{"formula": "conversion of adsorbed CH3CH2I to adsorbed CH3CHI plus adsorbed hydrogen on Ru(0001) covered beforehand by 1.3 COD per nm²", "case": "1.59 nm² cell, cod: 1,5-cyclooctadiene", "xc": "harmonic transition-state theory on rev-vdW-DF2", "remark": "this method missed its lab check on clean surfaces' barriers; a lower path, on which other bonds change too, may exist; may be too fast, as any rise to the separated fragments isn't counted; a reactant or product has no intact minimum; further bonds break past the saddle", "log10 of the forward rate constant in s⁻¹ (200 °C)": 4.9, "log10 of the forward rate constant in s⁻¹ (300 °C)": 6.2, "log10 of the forward rate constant in s⁻¹ (400 °C)": 7.2}
{"formula": "reaction Ir(MeCp)(chd)* + O* → Ir(cyclo[CH2CHCHCHCHCH])(MeCp)* + OH* on Ir(100)", "case": "chd: 1,3-cyclohexadiene", "xc": "harmonic transition-state theory on r²SCAN+rVV10//rev-vdW-DF2", "remark": "the same calculation in rev-vdW-DF2 missed its lab check on barriers; an adsorbate's ring lies on the surface, and has nearly left its metal; DFT didn't follow the whole path", "log10 of the forward rate constant in s⁻¹ (200 °C, per site at unit coverages)": 8.2, "log10 of the forward rate constant in s⁻¹ (300 °C, per site at unit coverages)": 8.9, "log10 of the forward rate constant in s⁻¹ (400 °C, per site at unit coverages)": 9.4}
{"formula": "reaction Rh(EtCp)(chd)* + H* → Rh(chd)* + EtCpH* on Rh(211) precovered with 11.2 H per nm²", "case": "1.78 nm² cell, EtCpH: 1-ethylcyclopentadiene, chd: 1,3-cyclohexadiene", "xc": "harmonic transition-state theory on RPBE//rev-vdW-DF2", "remark": "an earlier saddle may be higher; may be too fast, as any rise to the separated fragments isn't counted", "log10 of the forward rate constant in s⁻¹ (200 °C, per site at unit coverages)": 8.0, "log10 of the forward rate constant in s⁻¹ (300 °C, per site at unit coverages)": 9.1, "log10 of the forward rate constant in s⁻¹ (400 °C, per site at unit coverages)": 9.9}
{"formula": "reaction HCl* → Cl* + H* on Ru/Si-terminated CsCl-type RuSi(110) precovered with 3.1 Cl per nm²", "case": "slab area 0.97 × 10⁻¹⁴ cm² per cell", "xc": "harmonic transition-state theory on r²SCAN+rVV10//rev-vdW-DF2", "remark": "the same calculation in rev-vdW-DF2 missed its lab check on clean surfaces' barriers; an adsorbed state may be short-lived", "log10 of the forward rate constant in s⁻¹ (200 °C)": 12.5, "log10 of the forward rate constant in s⁻¹ (300 °C)": 12.4, "log10 of the forward rate constant in s⁻¹ (400 °C)": 12.4}
{"formula": "reaction MoH2Cp2* → MoH2(cyclo[CCHCHCHCH])(Cp)* + H* on Si-terminated tetragonal MoSi2(112) precovered with 4.8 CH3 per nm²", "case": "slab area 1.65 × 10⁻¹⁴ cm² per cell", "xc": "harmonic transition-state theory on RPBE//rev-vdW-DF2", "remark": "may be too fast, as any rise to the separated fragments isn't counted; the reactant is unbound in this method, so this means little", "log10 of the forward rate constant in s⁻¹ (200 °C)": -22.6, "log10 of the forward rate constant in s⁻¹ (300 °C)": -16.7, "log10 of the forward rate constant in s⁻¹ (400 °C)": -12.5}
{"formula": "reaction CH3CH(CH2)CH3* → CH3C(CH2)CH3* + H* on Al-terminated θ-CuAl2(001) precovered with 2.7 (Cp) per nm²", "case": "slab area 1.83 × 10⁻¹⁴ cm² per cell", "xc": "harmonic transition-state theory on r²SCAN+rVV10//rev-vdW-DF2", "remark": "the same calculation in rev-vdW-DF2 missed its lab check on clean surfaces' barriers; the layer rearranges into a higher form than its reference, and a lower one may exist", "log10 of the forward rate constant in s⁻¹ (200 °C)": 1.0, "log10 of the forward rate constant in s⁻¹ (300 °C)": 3.1, "log10 of the forward rate constant in s⁻¹ (400 °C)": 4.6, "log10 of the backward rate constant in s⁻¹ (300 °C, per site at unit coverages)": -2.0}
{"formula": "the reaction MoO2I2* → MoOI2* + O* on Mo(110) precovered with 7.1 CH3 per nm²", "case": "1.12 nm² cell", "xc": "harmonic transition-state theory on RPBE//rev-vdW-DF2", "remark": "the saddle has no imaginary mode on a rigid slab; may be too fast, as any rise to the separated fragments isn't counted", "log10 of the forward rate constant in s⁻¹ (200 °C)": 6.4, "log10 of the forward rate constant in s⁻¹ (300 °C)": 7.5, "log10 of the forward rate constant in s⁻¹ (400 °C)": 8.3, "log10 of the reaction probability per collision from the gas (300 °C, if the layer doesn't block it)": -7.7}
{"formula": "reaction Ni(dmap)2* → Ni(dmap)* + dmap* on Ni/Si-terminated NiSi(111) precovered with 7.8 Ni per nm²", "case": "1.54 nm² cell, dmap: 1-dimethylamino-2-propoxide", "xc": "harmonic transition-state theory on RPBE//rev-vdW-DF2", "remark": "the barrier may be too high, as the path starts above the reactants' lowest state; DFT didn't follow the whole path; may be too fast, as any rise to the separated fragments isn't counted", "log10 of the forward rate constant in s⁻¹ (200 °C)": 9.8, "log10 of the forward rate constant in s⁻¹ (300 °C)": 10.3, "log10 of the forward rate constant in s⁻¹ (400 °C)": 10.7, "log10 of the reaction probability per collision from the gas (300 °C)": -0.4}
{"formula": "HfNBr* → HfBr* + N* on the Hf/N-terminated HfN(100) surface", "xc": "harmonic transition-state theory on optB88-vdW//rev-vdW-DF2", "remark": "the same calculation in rev-vdW-DF2 missed its lab check on barriers", "log10 of the forward rate constant in s⁻¹ (200 °C)": -22.3, "log10 of the forward rate constant in s⁻¹ (300 °C)": -16.2, "log10 of the forward rate constant in s⁻¹ (400 °C)": -11.9, "log10 of the backward rate constant in s⁻¹ (300 °C, per site at unit coverages)": 8.6}
{"formula": "the reaction IrF* → Ir* + F* on Al/Ir-terminated IrAl(110) precovered with 15.6 Al per nm²", "case": "1.02 nm² cell", "xc": "harmonic transition-state theory on r²SCAN+rVV10//rev-vdW-DF2", "remark": "the same calculation in rev-vdW-DF2 missed its lab check on clean surfaces' barriers; no saddle, as the path falls straight to the products", "log10 of the forward rate constant in s⁻¹ (200 °C)": 9.7, "log10 of the forward rate constant in s⁻¹ (300 °C)": 10.1, "log10 of the forward rate constant in s⁻¹ (400 °C)": 10.5}
{"formula": "Al(CH3CH(CH2)CH3)Cl* ⟶ AlCl* + CH3CH(CH2)CH3* over the Al termination of D023-type ZrAl3(110)", "xc": "harmonic transition-state theory on rev-vdW-DF2", "remark": "this method missed its lab check on barriers", "log10 of the forward rate constant in s⁻¹ (200 °C)": 6.3, "log10 of the forward rate constant in s⁻¹ (300 °C)": 7.3, "log10 of the forward rate constant in s⁻¹ (400 °C)": 8.1, "log10 of the backward rate constant in s⁻¹ (300 °C, per site at unit coverages)": 10.5}
{"formula": "reaction Ti(C6H6)2* → Ti(cyclo[CCHCHCHCHCH])(C6H6)* + H* on Si-terminated C54-TiSi2(111) precovered with 7.7 CH3 per nm²", "case": "slab area 1.82 × 10⁻¹⁴ cm² per cell", "xc": "harmonic transition-state theory on optB88-vdW//rev-vdW-DF2", "remark": "the same calculation in rev-vdW-DF2 missed its lab check on clean surfaces' barriers; the surface itself rearranges; the layer rearranges into a higher form than its reference, and a lower one may exist; the barrier may be too low, as DFT didn't follow the whole path; may be too fast, as any rise to the separated fragments isn't counted", "log10 of the forward rate constant in s⁻¹ (200 °C)": -13.3, "log10 of the forward rate constant in s⁻¹ (300 °C)": -9.0, "log10 of the forward rate constant in s⁻¹ (400 °C)": -6.0, "log10 of the reaction probability per collision from the gas (300 °C, if the layer doesn't block it)": -19.6}
{"formula": "reaction AlH2(iPr-amd)* → AlH2* + iPr-amd* on Al-terminated Ni2Al3(10-11)", "case": "iPr-amd: N,N'-diisopropylacetamidinate", "xc": "harmonic transition-state theory on rev-vdW-DF2", "remark": "this method missed its lab check on barriers", "log10 of the forward rate constant in s⁻¹ (200 °C)": 2.6, "log10 of the forward rate constant in s⁻¹ (300 °C)": 4.5, "log10 of the forward rate constant in s⁻¹ (400 °C)": 5.9, "log10 of the backward rate constant in s⁻¹ (300 °C, per site at unit coverages)": -0.5, "log10 of the reaction probability per collision from the gas (300 °C)": 0.0}
{"formula": "HCO* → CO* + H* on the Si-terminated Mo5Si3(110) surface", "xc": "harmonic transition-state theory on r²SCAN+rVV10//rev-vdW-DF2", "remark": "the same calculation in rev-vdW-DF2 missed its lab check on barriers", "log10 of the forward rate constant in s⁻¹ (200 °C)": 5.9, "log10 of the forward rate constant in s⁻¹ (300 °C)": 7.2, "log10 of the forward rate constant in s⁻¹ (400 °C)": 8.1, "log10 of the backward rate constant in s⁻¹ (300 °C, per site at unit coverages)": -0.3}
{"formula": "splitting of adsorbed CH3CH2CH into adsorbed CH3CH2C and one hydrogen adatom on the silicon-terminated (210) face of HfSi (axis lengths b < c < a)", "xc": "harmonic transition-state theory on optB88-vdW//rev-vdW-DF2", "remark": "the same calculation in rev-vdW-DF2 missed its lab check on barriers", "log10 of the forward rate constant in s⁻¹ (200 °C)": 2.8, "log10 of the forward rate constant in s⁻¹ (300 °C)": 4.7, "log10 of the forward rate constant in s⁻¹ (400 °C)": 6.0, "log10 of the backward rate constant in s⁻¹ (300 °C, per site at unit coverages)": 6.9}
{"formula": "the reaction CH3C(CH2)CH3* → CH3C(CH)CH3* + H* on Al/Ru-terminated RuAl(110)", "xc": "harmonic transition-state theory on RPBE//rev-vdW-DF2", "log10 of the forward rate constant in s⁻¹ (200 °C)": 10.5, "log10 of the forward rate constant in s⁻¹ (300 °C)": 11.0, "log10 of the forward rate constant in s⁻¹ (400 °C)": 11.3, "log10 of the backward rate constant in s⁻¹ (300 °C, per site at unit coverages)": 9.3, "log10 of the reaction probability per collision from the gas (300 °C)": -5.1}